{"formula": "FeNi₃Pd", "sg": "No. 2", "xc": "DFT (r2SCAN)", "Fermi-level DOS projected onto Fe 3d orbitals (per eV per Fe atom)": 0.35, "Fermi-level DOS projected onto Ni 3d orbitals (per eV per Ni atom)": 0.70, "Fermi-level DOS projected onto Pd 4d orbitals (per eV per Pd atom)": 0.39}
{"formula": "Fe₂Zn", "sg": "No. 164", "xc": "DFT (r2SCAN)", "Fermi-level DOS projected onto Fe 3d orbitals (per eV per Fe atom)": 0.59, "Fermi-level DOS projected onto Zn 3d orbitals (per eV per Zn atom)": 0.018}
{"formula": "GaMgRh₄Zn₂", "sg": "No. 123", "xc": "DFT (r2SCAN)", "Fermi-level DOS projected onto Rh 4d orbitals (per eV per Rh atom)": 0.52, "Fermi-level DOS projected onto Zn 3d orbitals (per eV per Zn atom)": 0.018, "Fermi-level DOS projected onto Ga 4s orbitals (per eV per Ga atom)": 0.039, "Fermi-level DOS projected onto Ga 4p orbitals (per eV per Ga atom)": 0.20}
{"formula": "C₃Ga₃Mn₄Nb₂", "sg": "No. 15", "xc": "DFT (r2SCAN)", "Fermi-level DOS projected onto Nb 4d orbitals (per eV per Nb atom)": 0.57, "Fermi-level DOS projected onto Mn 3d orbitals (per eV per Mn atom)": 0.53, "Fermi-level DOS projected onto Ga 4s orbitals (per eV per Ga atom)": 0.022, "Fermi-level DOS projected onto Ga 4p orbitals (per eV per Ga atom)": 0.12, "Fermi-level DOS projected onto C 2p orbitals (per eV per C atom)": 0.094}
{"formula": "Hf₂₇P₁₆", "sg": "No. 71", "xc": "DFT (r2SCAN)", "Fermi-level DOS projected onto Hf 5d orbitals (per eV per Hf atom)": 0.56, "Fermi-level DOS projected onto P 3p orbitals (per eV per P atom)": 0.064}
{"formula": "CuMn₂Ti₃", "sg": "No. 123", "xc": "DFT (r2SCAN)", "Fermi-level DOS projected onto Ti 3d orbitals (per eV per Ti atom)": 0.92, "Fermi-level DOS projected onto Mn 3d orbitals (per eV per Mn atom)": 0.81, "Fermi-level DOS projected onto Cu 3d orbitals (per eV per Cu atom)": 0.17}
{"formula": "MgPd₁₅Sb₄", "sg": "No. 123", "xc": "DFT (r2SCAN)", "Fermi-level DOS projected onto Pd 4d orbitals (per eV per Pd atom)": 0.30, "Fermi-level DOS projected onto Sb 5s orbitals (per eV per Sb atom)": 0.042, "Fermi-level DOS projected onto Sb 5p orbitals (per eV per Sb atom)": 0.56}
{"formula": "SrAgAu2Ga2", "sg": "P-3m1", "xc": "DFT (r2SCAN)", "Fermi-level DOS projected onto Sr 4d orbitals (per eV per Sr atom)": 0.37, "Fermi-level DOS projected onto Ag 4d orbitals (per eV per Ag atom)": 0.054, "Fermi-level DOS projected onto Au 5d orbitals (per eV per Au atom)": 0.088, "Fermi-level DOS projected onto Ga 4s orbitals (per eV per Ga atom)": 0.056, "Fermi-level DOS projected onto Ga 4p orbitals (per eV per Ga atom)": 0.53}
{"formula": "HfTi₃", "sg": "No. 194", "xc": "DFT (r2SCAN)", "Fermi-level DOS projected onto Hf 5d orbitals (per eV per Hf atom)": 0.44, "Fermi-level DOS projected onto Ti 3d orbitals (per eV per Ti atom)": 0.90}
{"formula": "Br₂Cu₃F₆Ge", "sg": "No. 12", "xc": "r2SCAN+U", "Fermi-level DOS projected onto Cu 3d orbitals (per eV per Cu atom)": 0.49, "Fermi-level DOS projected onto Ge 4s orbitals (per eV per Ge atom)": 0.003, "Fermi-level DOS projected onto Ge 4p orbitals (per eV per Ge atom)": 0.004, "Fermi-level DOS projected onto Br 4p orbitals (per eV per Br atom)": 0.27, "Fermi-level DOS projected onto F 2p orbitals (per eV per F atom)": 0.021}
{"formula": "Rb6PaO6", "sg": "R-3", "xc": "DFT (r2SCAN)", "Fermi-level DOS projected onto Pa 6d orbitals (per eV per Pa atom)": 0.006, "Fermi-level DOS projected onto Pa 5f orbitals (per eV per Pa atom)": 0.50, "Fermi-level DOS projected onto O 2p orbitals (per eV per O atom)": 1.37}
{"formula": "GeSe₄Yb₂", "sg": "No. 11", "xc": "r2SCAN+rVV10", "Fermi-level DOS projected onto Yb 5d orbitals (per eV per Yb atom)": 0.012, "Fermi-level DOS projected onto Yb 4f orbitals (per eV per Yb atom)": 2.59, "Fermi-level DOS projected onto Ge 4s orbitals (per eV per Ge atom)": 0.019, "Fermi-level DOS projected onto Ge 4p orbitals (per eV per Ge atom)": 0.005, "Fermi-level DOS projected onto Se 4p orbitals (per eV per Se atom)": 0.020}
{"formula": "N₂PTi₄Zn", "sg": "No. 187", "xc": "DFT (r2SCAN)", "Fermi-level DOS projected onto Ti 3d orbitals (per eV per Ti atom)": 0.64, "Fermi-level DOS projected onto Zn 3d orbitals (per eV per Zn atom)": 0.020, "Fermi-level DOS projected onto P 3p orbitals (per eV per P atom)": 0.084, "Fermi-level DOS projected onto N 2p orbitals (per eV per N atom)": 0.041}
{"formula": "Ge₃Ir₂", "sg": "No. 167", "xc": "DFT (r2SCAN)", "Fermi-level DOS projected onto Ir 5d orbitals (per eV per Ir atom)": 0.64, "Fermi-level DOS projected onto Ge 4s orbitals (per eV per Ge atom)": 0.079, "Fermi-level DOS projected onto Ge 4p orbitals (per eV per Ge atom)": 0.47}
{"formula": "Al₄Ir₄Sr₃", "sg": "No. 217", "xc": "DFT (r2SCAN)", "Fermi-level DOS projected onto Sr 4d orbitals (per eV per Sr atom)": 0.33, "Fermi-level DOS projected onto Ir 5d orbitals (per eV per Ir atom)": 0.47, "Fermi-level DOS projected onto Al 3p orbitals (per eV per Al atom)": 0.37}
{"formula": "Sc₂TiZn₃", "sg": "No. 123", "xc": "DFT (r2SCAN)", "Fermi-level DOS projected onto Sc 3d orbitals (per eV per Sc atom)": 0.92, "Fermi-level DOS projected onto Ti 3d orbitals (per eV per Ti atom)": 0.70, "Fermi-level DOS projected onto Zn 3d orbitals (per eV per Zn atom)": 0.013}
{"formula": "Ac₂CaInN", "sg": "No. 123", "xc": "r2SCAN+rVV10", "Fermi-level DOS projected onto Ca 3d orbitals (per eV per Ca atom)": 0.070, "Fermi-level DOS projected onto Ac 6d orbitals (per eV per Ac atom)": 0.23, "Fermi-level DOS projected onto Ac 5f orbitals (per eV per Ac atom)": 0.026, "Fermi-level DOS projected onto In 5s orbitals (per eV per In atom)": 0.005, "Fermi-level DOS projected onto In 5p orbitals (per eV per In atom)": 0.26, "Fermi-level DOS projected onto N 2p orbitals (per eV per N atom)": 0.008}
{"formula": "Sc5Mg", "sg": "P4/mmm", "xc": "DFT (r2SCAN)", "Fermi-level DOS projected onto Sc 3d orbitals (per eV per Sc atom)": 0.60}
{"formula": "Al₂SeTh₂", "sg": "No. 166", "xc": "r2SCAN+rVV10", "Fermi-level DOS projected onto Th 6d orbitals (per eV per Th atom)": 0.53, "Fermi-level DOS projected onto Th 5f orbitals (per eV per Th atom)": 0.26, "Fermi-level DOS projected onto Al 3p orbitals (per eV per Al atom)": 0.12, "Fermi-level DOS projected onto Se 4p orbitals (per eV per Se atom)": 0.055}
{"formula": "Pt₁₅SnZn₄", "sg": "No. 123", "xc": "DFT (r2SCAN)", "Fermi-level DOS projected onto Pt 5d orbitals (per eV per Pt atom)": 0.84, "Fermi-level DOS projected onto Zn 3d orbitals (per eV per Zn atom)": 0.019, "Fermi-level DOS projected onto Sn 5s orbitals (per eV per Sn atom)": 0.099, "Fermi-level DOS projected onto Sn 5p orbitals (per eV per Sn atom)": 0.14}
{"formula": "Ca3HfPd4", "sg": "P4/mmm", "xc": "DFT (r2SCAN)", "Fermi-level DOS projected onto Ca 3d orbitals (per eV per Ca atom)": 0.28, "Fermi-level DOS projected onto Hf 5d orbitals (per eV per Hf atom)": 0.96, "Fermi-level DOS projected onto Pd 4d orbitals (per eV per Pd atom)": 0.16}
{"formula": "Ag₃Ni₂Y₂", "sg": "No. 65", "xc": "DFT (r2SCAN)", "Fermi-level DOS projected onto Y 4d orbitals (per eV per Y atom)": 0.54, "Fermi-level DOS projected onto Ni 3d orbitals (per eV per Ni atom)": 0.57, "Fermi-level DOS projected onto Ag 4d orbitals (per eV per Ag atom)": 0.031}
{"formula": "MnPd5Ge", "sg": "P4/mmm", "xc": "DFT (r2SCAN)", "Fermi-level DOS projected onto Mn 3d orbitals (per eV per Mn atom)": 0.19, "Fermi-level DOS projected onto Pd 4d orbitals (per eV per Pd atom)": 0.17, "Fermi-level DOS projected onto Ge 4s orbitals (per eV per Ge atom)": 0.079, "Fermi-level DOS projected onto Ge 4p orbitals (per eV per Ge atom)": 0.31}
{"formula": "Co₃HfSc₂", "sg": "No. 123", "xc": "DFT (r2SCAN)", "Fermi-level DOS projected onto Sc 3d orbitals (per eV per Sc atom)": 0.29, "Fermi-level DOS projected onto Hf 5d orbitals (per eV per Hf atom)": 0.35, "Fermi-level DOS projected onto Co 3d orbitals (per eV per Co atom)": 0.15}
{"formula": "Ge₄Zr₅", "sg": "No. 92", "xc": "DFT (r2SCAN)", "Fermi-level DOS projected onto Zr 4d orbitals (per eV per Zr atom)": 0.88, "Fermi-level DOS projected onto Ge 4s orbitals (per eV per Ge atom)": 0.008, "Fermi-level DOS projected onto Ge 4p orbitals (per eV per Ge atom)": 0.12}
{"formula": "NS₂V₆", "sg": "No. 12", "xc": "DFT (r2SCAN)", "Fermi-level DOS projected onto V 3d orbitals (per eV per V atom)": 0.97, "Fermi-level DOS projected onto N 2p orbitals (per eV per N atom)": 0.079, "Fermi-level DOS projected onto S 3p orbitals (per eV per S atom)": 0.10}
{"formula": "Mg₄Pd₃Sn₈", "sg": "No. 115", "xc": "DFT (r2SCAN)", "Fermi-level DOS projected onto Pd 4d orbitals (per eV per Pd atom)": 0.22, "Fermi-level DOS projected onto Sn 5s orbitals (per eV per Sn atom)": 0.074, "Fermi-level DOS projected onto Sn 5p orbitals (per eV per Sn atom)": 0.53}
{"formula": "Au₂BaInZn", "sg": "No. 119", "xc": "DFT (r2SCAN)", "Fermi-level DOS projected onto Ba 5d orbitals (per eV per Ba atom)": 0.67, "Fermi-level DOS projected onto Au 5d orbitals (per eV per Au atom)": 0.075, "Fermi-level DOS projected onto Zn 3d orbitals (per eV per Zn atom)": 0.005, "Fermi-level DOS projected onto In 5s orbitals (per eV per In atom)": 0.067, "Fermi-level DOS projected onto In 5p orbitals (per eV per In atom)": 0.86}
{"formula": "AsSeSn₂", "sg": "No. 166", "xc": "r2SCAN+rVV10", "Fermi-level DOS projected onto Sn 5s orbitals (per eV per Sn atom)": 0.25, "Fermi-level DOS projected onto Sn 5p orbitals (per eV per Sn atom)": 0.23, "Fermi-level DOS projected onto As 4s orbitals (per eV per As atom)": 0.023, "Fermi-level DOS projected onto As 4p orbitals (per eV per As atom)": 0.54, "Fermi-level DOS projected onto Se 4p orbitals (per eV per Se atom)": 0.49}
{"formula": "Nb3CS3", "sg": "P21/m", "xc": "DFT (r2SCAN)", "Fermi-level DOS projected onto Nb 4d orbitals (per eV per Nb atom)": 0.55, "Fermi-level DOS projected onto C 2p orbitals (per eV per C atom)": 0.055, "Fermi-level DOS projected onto S 3p orbitals (per eV per S atom)": 0.12}
{"formula": "Mo₅Nb₆V", "sg": "No. 71", "xc": "DFT (r2SCAN)", "Fermi-level DOS projected onto Nb 4d orbitals (per eV per Nb atom)": 0.45, "Fermi-level DOS projected onto V 3d orbitals (per eV per V atom)": 0.91, "Fermi-level DOS projected onto Mo 4d orbitals (per eV per Mo atom)": 0.54}
{"formula": "Sr2Au3Ga4Sn", "sg": "P-4m2", "xc": "DFT (r2SCAN)", "Fermi-level DOS projected onto Sr 4d orbitals (per eV per Sr atom)": 0.40, "Fermi-level DOS projected onto Au 5d orbitals (per eV per Au atom)": 0.089, "Fermi-level DOS projected onto Ga 4s orbitals (per eV per Ga atom)": 0.055, "Fermi-level DOS projected onto Ga 4p orbitals (per eV per Ga atom)": 0.42, "Fermi-level DOS projected onto Sn 5s orbitals (per eV per Sn atom)": 0.058, "Fermi-level DOS projected onto Sn 5p orbitals (per eV per Sn atom)": 0.24}